Computed values

compound	symmetry	functional	result
BiCoSbO6	P4_2nm, tetragonal	r2SCAN+U	unsigned quadrupole coupling constant (QCC) of Co 118 MHz; position of the highest-frequency peak in the cobalt NQR spectrum 25.2 MHz; electric field gradient Vzz at Sb -5.60 ×10²¹ V/m²; (Vxx − Vyy)/Vzz at the Sb site 0.52; unsigned quadrupole coupling constant (QCC) of Sb 73.5 MHz; position of the highest-frequency peak in the antimony NQR spectrum 21.1 MHz
Ca2Zn4Al3	Cmce	DFT-r2SCAN	absorption cross section per unit volume of a small sphere in water from 400 to 700 nm 15 μm²/μm³; absorption cross section per unit volume of a small sphere in water from 700 to 1350 nm 3.0 μm²/μm³
cesium rubidium thallium fluoride (CsRb3Tl2F6)	C2/m, monoclinic	r2SCAN shifted to the HSE06 gap	index of refraction at 589 nm for light polarized 32° from the c-axis 1.66; index of refraction at 589 nm along a principal axis tilted 46° from a 1.68; real part of the refractive index for E ∥ b at 589 nm 1.68
Ba2CaPt4Sn3	P-4m2	DFT-r2SCAN	absorption cross section per unit volume of a small sphere in water from 400 to 700 nm 24 μm²/μm³; absorption cross section per unit volume of a small sphere in water from 700 to 1350 nm 7.5 μm²/μm³
3R-tantalum carbosulfide	-	r2SCAN+rVV10	real part ε1 of the complex permittivity for 633 nm light 6.3; imaginary part of the relative permittivity at 633 nm 2.6
La-Rh-In compound La4RhIn12	Im-3m, cubic	DFT-r2SCAN	average volume per atom 25.8 Å3/atom
Ba2GaGeAs	Pmmn, orthorhombic	r2SCAN+rVV10	ε2 at 0.5 eV excluding the intraband (Drude) term 16; ε2 at 0.75 eV excluding the intraband (Drude) term 19; ε2 at 1 eV excluding the intraband (Drude) term 13; ε2 at 1.25 eV excluding the intraband (Drude) term 7.0; ε2 at 1.5 eV excluding the intraband (Drude) term 7.8; ε2 at 2 eV excluding the intraband (Drude) term 11
barium magnesium antimonide (Ba3Mg2Sb4)	C2/m, monoclinic	r2SCAN+rVV10	electric field gradient Vzz at Mg 0.50 ×10²¹ V/m²; (Vxx − Vyy)/Vzz at the Mg site 0.87; unsigned quadrupole coupling constant (QCC) of Mg 2.41 MHz; position of the highest-frequency peak in the magnesium NQR spectrum 0.653 MHz